DFT results

At the rVV10 level, AgBrCl (P21/m) (+2% uniaxial strain along [010], other dimensions held) shows a density of electronic states g(E) within roughly 0.2 eV on either side of the Fermi level of 0.732 states/eV per atom, an E(ε) − E(0) of 2.037 meV atom⁻¹ and a uniaxial tensile stress (negative in compression) of 1.149 GPa.